First-principles data

GaAs (F-43m) with Ca replacing 1.56% of the Ga atoms (3.4×10²⁰ cm⁻³), neutral dopants arranged periodically, cell fixed to the undoped r2SCAN cell / r2SCAN meta-GGA (remark: the same calculation in HSE06 missed its lab check) / change from spin-orbit coupling in the optical effective mass (undoped host with as many holes in rigid bands) 23 %